{"formula": "amorphous InGaZnO4 with a low mass density of 5.24 g cm⁻³", "case": "In atom (neighbours O at 2.11, 2.13, 2.19, 2.41 and 2.41 Å; H at 1.92 Å; nearest metal Ga at 2.97 Å; 1.92 Å from the defect) at an O vacancy holding two H (charge 0; as two H on metals; the missing O was bonded to 2 In and 2 Zn; nearest metals Zn at 2.1 Å, In at 2.2 Å, Zn at 2.6 Å, In at 3.2 Å and Ga at 3.4 Å)", "xc": "HSE06 ΔSCF on r2SCAN geometries", "remark": "not checked against measurements; a learned potential made the glass; includes a lasting rearrangement of the glass", "core-level In 3d binding-energy shift (relative to its element's mean in the defect-free film) [eV]": 0.57}